{"compound": "NbSiC₂", "space_group": "No. 8", "method": "MACE-MPA-0 (machine-learned potential)", "remark": "doubtful: the cell and its end members may not have kept one structure", "ΔH_mix relative to SiC (P63mc) and NbC (P63mc) [meV/atom]": 388.3}